Computed values

Calculations on a surface Hf atom (bonded to 3 O and 5 F, and to N of the adsorbate; 1.6 Å below the adsorbate-free surface's top heavy atom) beside intact adsorbed Zr(NMe2)4 on fluorinated m-HfO₂(1̄11) at a coverage of 18.3 F atoms nm⁻² (coverage 0.76 per nm²) with r²SCAN ΔSCF on r²SCAN+rVV10 geometries (remark: its lab check passed, but had no case like this; the surface is metastable, as it has a lower form; a bond of the surface opens; less sure, as electrons probably drifted into a level that the hole pulls down; less sure for a transition metal in a compound) yield a Hf 4f7/2 binding energy shift relative to the substrate peak of 1.15 eV and a core-hole screening contribution to the Hf 4f7/2 BE shift relative to the substrate signal of -0.05 eV.